Calculations on the (110) surface of zinc-blende SiGe (F-43m) (21.8 Å film, hydrogen-capped) with DFT-PBEsol (remark: doubtful: it includes the strain energy of another functional's geometry) yield an excess energy per unit surface area vs. the bulk and free H2 molecules of 0.313 J/m^2.

Calculations on the (111) diamond-cubic germanium surface (10.0 Å film, hydrogen-capped) with DFT-r2SCAN (remark: doubtful: it includes the strain energy of another functional's geometry) yield an excess energy per unit surface area vs. the bulk and free H2 molecules of 0.289 J/m^2.

Calculations on the (10-10) surface of 4H-SiC (P63mc) (10.7 Å film, hydrogen-capped) with MS2 (remark: doubtful: it includes the strain energy of another functional's geometry) yield an excess energy per unit surface area vs. the bulk and free H2 molecules of -0.136 J/m^2.

With RPBE, we obtain for the (111) c-silicon surface (9.5 Å film, hydrogen-capped) an excess energy per unit surface area vs. the bulk and free H2 molecules of 0.024 J/m^2.